Calculated properties

F-43m AlSb with [Sn_Al] = 1.1×10²¹ cm⁻³ (6.25% of Al sites), periodically repeated neutral impurity, at the pure host's r2SCAN+rVV10 lattice constants, SOC not included | HSE06 on r2SCAN geometries (remark: not checked against measurements; its carriers are neither clearly free nor bound) | host-core-aligned shift of the valence band maximum (VBM) with doping -0.042 eV | unfolded spectral weight of the valence band maximum 98 % | Sn contribution to the valence band maximum 1.8 %
4H-silicon carbide, substitutional Au impurity at the Si site, 4H polytype, charge 0, spin 3/2, on the hexagonal site of Si, about C3v symmetry, nucleus: C with 4 Si at 1.87 to 1.89 Å, 4.8 Å from the atom with the most spin, mean of 3 alike | r2SCAN on HSE06 geometries | integrated spin magnetization in the atom's Voronoi volume 0.028 electrons